DFT results

Task: estimate the r2SCAN+rVV10 result for Ba₂LaAg₅Se₆ [C2/m, No. 12].
Answer: formation energy -1.2 eV/atom

Q: What does HSE06 give for TlSO3F [Pnma]?
A: The formation energy is -1.5 eV/atom.

Task: estimate the r2SCAN result for Be₁₅CoO₁₆ [Cm, No. 8].
Answer: formation energy -2.8 eV/atom

Q: What does r2SCAN+rVV10 give for CaGaAlSe₄ [P4/nbm, No. 125]?
A: The formation energy is -1.3 eV/atom.

Task: estimate the r2SCAN+rVV10 result for Pd₂Cu₂H [P4/mmm, No. 123].
Answer: formation energy -0.1 eV/atom

Q: What does r2SCAN+rVV10 give for Ac₂InTe [Fm3̄m, No. 225]?
A: The formation energy is -0.9 eV/atom.

Q: What does r2SCAN give for tetragonal zirconium oxysulfide [P4/nmm, No. 129]?
A: The formation energy is -2.8 eV/atom.

Task: estimate the r2SCAN result for Sr₄Zr₃O₁₀ [Pbca, No. 61].
Answer: formation energy -3.5 eV/atom